Simulation summary

clean ruthenium (0001) surface, reaction HfCp(NMe2)3 → C11H22HfN3* + H* (by C-H scission; HfCp(NMe2)3 = (cyclopentadienyl)tris(dimethylamido)hafnium) at a full inhibitor layer of benzotriazole (bound by benzotriazole → C6H5N3*; 1.9 per nm²), less one molecule per cell,, 1.57 nm² supercell by optB88-vdW//r2SCAN+rVV10 (remark: not checked against measurements; a spectator ligand has slipped on or left its metal) -> transition-state energy relative to the separated reactants -0.77 eV, activation barrier from the adsorbed state 0.53 eV, inhibitor-induced shift in transition-state energy (inhibited minus uninhibited surface, each at its best site) 1.40 eV
clean tungsten (110) surface, reaction Hf(NEtMe)4 → C12H31HfN4* + H* (by C-H scission; Hf(NEtMe)4 = tetrakis(ethylmethylamido)hafnium) at a full inhibitor layer of trimethoxy(propyl)silane (bound by Si(nPr)(OMe)3 → SiC5H13O2* + CH2O* + ½ H2; 2.0 per nm²), less one molecule per cell,, 1.48 nm² supercell by optB88-vdW//r2SCAN+rVV10 (remark: not checked against measurements; an unconfirmed saddle; the reference layer relaxed to a lower form) -> transition-state energy relative to the separated reactants -0.86 eV, activation barrier from the adsorbed state 0.73 eV, inhibitor-induced shift in transition-state energy (inhibited minus uninhibited surface, each at its best site) 1.86 eV
a-SiO$_{2}$ (4.1 OH/nm²), reaction O-H* + Ru(dmbd)(CO)3 → O-Ru(CO)3(dmbd·H)* (Ru(dmbd)(CO)3 = tricarbonyl(2,3-dimethylbutadiene)ruthenium) at a full inhibitor layer of acetic acid (bound by AcOH + OH* → C2H3O2* + H2O; 3.4 per nm²), 1.45 nm² supercell by ωB97M-V//r2SCAN+rVV10 (remark: not checked against measurements; one patch of a glass that a learned potential made; the slab has a lower form) -> transition-state energy relative to the separated reactants 2.00 eV, activation barrier from the adsorbed state 2.84 eV, reaction energy with the products still adsorbed, referenced to the separated reactants 0.21 eV
a-HfO$_{2}$ (6.7 OH/nm²), reaction O-H* + Hf(NMe2)4 → O-Hf(NMe2)3* + HNMe2 (Hf(NMe2)4 = tetrakis(dimethylamido)hafnium) at a full inhibitor layer of methanesulfonic acid (bound by MeSO3H + OH* → CH3SO3* + H2O; 4.2 per nm²), 1.19 nm² supercell by ωB97M-V//r2SCAN+rVV10 (remark: not checked against measurements; a surface atom is drawn up, over an unknown barrier; from a constrained structure, not a true saddle; one patch of a glass that a learned potential made; the top may be a constrained point on the way into the layer) -> transition-state energy relative to the separated reactants 0.35 eV, inhibitor-induced shift in transition-state energy (inhibited minus uninhibited surface, each at its best site) 2.48 eV